Simulation summary

Formula  Space group  Theory  Remark  V/N [Å³ per atom]
MgTiTa  P4/nmm  DFT (PBEsol)  -  18.8
NbRh5  Cmmm  PET-OMAD-S (machine-learned potential)  -  14.0
Sn3Si2  Imma  GFN1-xTB (tight binding)  -  28.3
Ni3WMo2P3  Amm2  DFT (PBEsol)  -  12.0
CaBa5  Amm2  PET-OMAD-S (machine-learned potential)  -  54.8
Sn3Mg2Pb3S8  Cm  PET-MAD-S 1.6 (machine-learned potential)  doubtful: it relaxed to a cell whose proportions differ from the given one's by over 8%  24.1
ZnCo4Ti3  C2/m  MACE-MPA-0 (machine-learned potential)  -  12.8
Ag2Ta  P6/mmm  SOGGA  -  16.5